With DFT-PBEsol, we obtain for Li3AlCu12 (space group Im-3m) a formation energy from the elements of -0.06 eV/atom.

Calculations on the ordered Rb0.4Na0.6Br (010) surface (space group C2/m) (4.5 Å slab) with DFT-PBEsol yield a VBM depth below vacuum of 5.88 eV.

Calculations on Cd_Ga (9-fold site) in YPd6Ga4 (space group P-6m2) (1 out of 12) with DFT-HSE06 (remark: doubtful: it includes the strain energy of another functional's geometry) yield a ΔE_sub of 1.53 eV.

With DFT-HSE06, we obtain for Ca2IrInN (space group P4/mmm) an average DOS within approximately ±0.4 eV of the Fermi level of 0.373 states/eV per atom.

With DFT-PBEsol, we obtain for the Ti2TaRu3 (010) surface (space group Cmmm) (6.5 Å slab) a work function φ of 4.58 eV.

Calculations on a (100) film of CaCu9Cd2 (about 8 Å thick, with Hg for the outermost Cd) with SG4 yield a work function φ of 4.39 eV.

With TPSS, we obtain for zirconium monosilicide (space group C2/c) an average DOS within approximately ±0.4 eV of the Fermi level of 0.349 states/eV per atom.

With rSCAN, we obtain for Hf3NbC2Si2 (space group P3m1) an average DOS within approximately ±0.4 eV of the Fermi level of 0.395 states/eV per atom.

With DFT-PBEsol, we obtain for the Si3CSn2 (010) surface (space group Cm) (7.7 Å slab) a work function φ of 4.57 eV.

With DFT-HSE06, we obtain for Al_Hg (site 1 of 2) in CuHg2GaS4 (space group I-4) (1 out of 8) (remark: doubtful: it includes the strain energy of another functional's geometry) a ΔE_sub of -0.91 eV.

Calculations on the YZn4Ga2 (110) surface (space group Cmmm) (11.6 Å slab) with DFT-PBEsol yield an average DOS within approximately ±0.2 eV of the Fermi level of 0.344 states/eV per atom.

With DFT (LDA), we obtain for an atomically thin sheet of GeSiS3 (space group P21/c) (thickness 1 layer) (remark: doubtful: it includes the strain energy of another functional's geometry) a formation energy from the elements of -0.53 eV/atom.